Simulation summary

SrIn2S4 (Cccm) was studied in PBE, where its E_f equals -1.0 eV atom⁻¹.

the (11-20) Al3BAs4 surface (R3m) (film 7.7 angstroms in thickness) was studied in LDA, where its computed energy band gap equals 0.8 eV.

Within r2SCAN, Pd2SiGe (P2_1) is found to have a DOS within ~0.2 eV of EF of 0.287 states/eV per atom.

Within PBEsol, the (010) surface of NbWMo (Fmm2) (11.3 Å film) is found to have an electron work function of 4.7 eV.

Within PBEsol, the (10-10) surface of KAlMo2O8 (P-3m1) (9.7 Å film) is found to have a CBM depth below vacuum of 5.8 eV.

A 2D sheet of Al2TeSe was studied in PBEsol+D3(BJ) (remark: doubtful), where its CBM depth below vacuum equals 3.7 eV.

The (11-20) surface of Pb2STe (R-3m) (8.7 Å film) was studied in LDA, where its CBM depth below vacuum equals 3.9 eV.

A neutral Ca vacancy (V_Ca) in antiperovskite Ca3SnO (Pm-3m) (simulation box of 35 atoms) was studied in PBEsol, where its mean outward relaxation of the nearest neighbours around the defect equals 0.173 Å and its maximum host-atom displacement equals 0.181 Å.

Within LDA, Sc2InN3 (P-3m1) (under +3% of biaxial strain in the (0001) plane ({111} on the underlying cubic axes)) is found to have an a-axis length of 3.287 Å and a c-axis length of 7.568 Å.

the (010) CoNiSi2 surface (Pmc2_1) (film 5.8 angstroms in thickness) was studied in LDA, where its electron work function equals 4.6 eV.

Within PBE, GaAs (P3m1) is found to have a computed largest eigenvalue gap in the neighborhood of the Fermi level of 0.392 eV and a computed electronic gap between occupied and empty levels of 0.392 eV. Experimentally, GaAs (F-43m) has a band gap of 1.43 eV (bulk).

AlB5N6 (P31m) was studied in PBEsol, where its mass per unit volume equals 3.486 g cm⁻³, its ⟨dNN⟩ equals 1.588 Å, its a-axis length equals 4.592 Å, its c-axis length equals 4.305 Å, its average distance from Al to its 4 nearest neighbors equals 1.834 Å and its average distance from B to its 4 nearest neighbors equals 1.585 Å.

InGa3Al2N6 (P3m1) was studied in PBE, where its computed largest eigenvalue gap in the neighborhood of the Fermi level equals 1.221 eV and its computed electronic gap between occupied and empty levels equals 1.221 eV.

A N dopant on a C site (N_C) (site 2 of 4) in NbSi3C4 (P3m1) (sublattice concentration 1/16) was studied in r2SCAN, where its a-axis length equals 3.140 Å, its c-axis length equals 10.56 Å, its mean distance between the dopant and its 4 nearest neighbours equals 1.954 Å and its per-atom volume change ΔV/V0 equals -0.663 %.

YTaMo2W2 (Imm2) was studied in PBE, where its DOS within ~0.4 eV of EF equals 0.552 states/eV per atom and its mixing energy relative to YTaW4 and YTaMo4 in the F-43m structure equals 3.717 meV per atom.

Within r2SCAN, Pd3PtS4 (Fmmm) is found to have a bulk elastic modulus of 118 GPa.